Simulation summary

Formula, Symmetry, Case, Method, Remark, VBM depth below vacuum [eV], lab value
MoPBr, R3m, "free-standing 2D crystal, 1L", LDA, doubtful, 3.74, -
indium arsenide (InAs), Pa-3, "(001) slab, thickness t = 7.5 Å", r2SCAN, "doubtful: the cells may differ in a second way, such as a distortion that only some of them made, so their differences needn't come from the stated change", 5.37, InAs (F-43m): ionisation energy 5.3 eV (photoemission threshold)
MgSiO3, -, "(100)-cut slab, approximately 10 Å thick, indexed in the ordered unit cell, with Sn on the outermost Si sites", HSE06@PBE, -, 7.81, -
AlBN2, R3m, "(11-20) slab, thickness t = 5.7 Å", PBEsol+D3(BJ), -, 5.34, -
layered LiNbO2, -, "(11-20) slab, thickness t = 5.7 Å", r2SCAN, -, 2.78, -
BiSbSe3, R3m, "free-standing 2D crystal, 3L", HSEsol, doubtful, 5.57, -
zirconium selenide (ZrSe3), P2_1/m, "free-standing 2D crystal, 1L", r2SCAN, -, 5.54, -
rock-salt CaS, -, "(001) slab, thickness t = 11.3 Å", PBE, -, 4.88, -
orthorhombic InS, -, "(001) slab, thickness t = 5.9 Å", HSE06, -, 5.89, -
SiO2, I-4, "(110) surface, 12.5 Å film", PBE, -, 8.11, SiO2 (amorphous): ionisation energy 9.4 eV
Pb6SeS5, C2/m, "(010) surface, 12.8 Å film", optB88-vdW, -, 4.70, -
chalcopyrite AgGaS2, I-42d, "(110) slab, thickness t = 4.1 Å", rSCAN, -, 6.63, -
InBPAs, P3m1, "(11-20) slab, thickness t = 7.4 Å", PBE, -, 4.84, -
ordered W0.5Mo0.5Se0.25S0.75Te, -, free-standing 2D crystal, PBEsol, doubtful, 5.69, -
tantalum oxide (Ta2O5), Cmmm, "(010) slab, thickness t = 6.5 Å", WC, -, 5.67, -
Hg5Se4Te, I-4m2, "(100) surface, 8.8 Å film", PBEsol, -, 5.14, -
zirconium oxide (ZrO2), -, "(001)-cut slab, thickness of about 8 Å, with substitution of the outermost Zr by Ge", PBE, -, 7.00, -
GaAl4As5, Imm2, "(100) surface, 4.1 Å film", HSE06@PBE, -, 5.99, -
Cd3SSeTe, Imm2, "(010) surface, 8.9 Å film", PBE, -, 5.44, -
SnGe2SeTe2, Cm, "(010) slab, thickness t = 6.3 Å", PBEsol, -, 4.67, -
GeSiN2O, Cc, "(010) slab, thickness t = 8.5 Å", PBEsol, -, 6.61, -
chalcopyrite ZnGeP2, I-42d, "(110) surface, 3.9 Å film", PBE, -, 5.71, -
wurtzite ZnS, P63mc, "(10-10) surface, 10.0 Å film", PBE+D3, -, 6.05, ZnS (phase not stated): ionisation energy 7.5 eV
WSeTe, P6_3mc, "free-standing 2D crystal, 2L", HSE06@PBE, doubtful, 5.35, -